Computed values

r²SCAN gives TiHg2 in I4/mmm a bulk modulus of 89 GPa.
r2SCAN+rVV10 gives orthorhombic chromium trioxide in Ama2 a bulk modulus of 23 GPa.
r²SCAN predicts that rhombohedral Pa2ThC2O3 in R3m has a bulk modulus of 186 GPa.
r²SCAN gives cubic Ta3Cs2IO12 in P4_332 a bulk modulus of 123 GPa.
r2SCAN+U gives monoclinic TiScLaSrO6 in Pc a bulk modulus of 174 GPa.
r²SCAN gives tetragonal zinc hydride in I-42d a bulk modulus of 14 GPa.
r2SCAN+rVV10 predicts that rhombohedral Sc2TeSe2 in R-3m has a bulk modulus of 34 GPa.
r²SCAN predicts that Ru5Rh7 in R3m has a bulk modulus of 304 GPa.